First-principles data

HfSc$_{2}$Ru$_{4}$In intermetallic (space group C2/m, monoclinic); r²SCAN+SOC (remark: doubtful: it includes the strain energy of another functional's geometry); ΔH$_{mix}$ relative to Hf$_{3}$Ru$_{4}$In (R$\bar{3}$m) and Sc$_{3}$Ru$_{4}$In (R$\bar{3}$m): -21.96 meV/atom